Computed values

Crystal & Symmetry & Functional & Hole eff. mass (directional harmonic avg.) [m_0] \\
\hline
LiZn₂GaS₄ & I4̄2m & DFT-LDA & 0.505 \\